Simulation summary

orthorhombic CaSn2S5 (Pmmn, orthorhombic), ultrathin sheet, 1 layer by r2SCAN+D3(BJ) → electron affinity 4.79 eV
YAgS2, film, in (001) orientation,, about 12 Å thick (on the ordered crystal's own axes), with Te for the outermost S by HSE06 → ionization potential 6.09 eV
rhombohedral Co3Cu(11-20) surface (R-3m, rhombohedral), 4.9 Å film by HSE06 → calculated band gap 0.00 eV
tetragonal YGeS(100) surface (P4/nmm, tetragonal), 11.2 Å film by HISS+SOC → density of states within about 0.2 eV of the Fermi level 0.230 states/eV per atom